Q: What does MACE-MPA-0 (machine-learned potential) give for monoclinic Rh6Pt (No. 12)?
A: The bulk modulus is 284 GPa.

Task: estimate the r2SCAN result for Mn4C2PSe (P-6m2).
Answer: bulk modulus 119 GPa

Task: estimate the PET-OMat-S (machine-learned potential) result for tetragonal LaCoAl6 (No. 123) (cell parameters taken from LaCoGa6).
Answer: bulk modulus 86 GPa

Task: estimate the GFN1-xTB (tight binding) result for cubic HfSi5N8 (No. 216).
Answer: bulk modulus 207 GPa